Calculated properties

r2SCAN predicts that Ca3AuGa3Sn2 [P-62m] has a main component V_zz of the EFG tensor at Au of -4.87 ×10²¹ V/m² and an Au-site field-gradient asymmetry parameter of 0.00.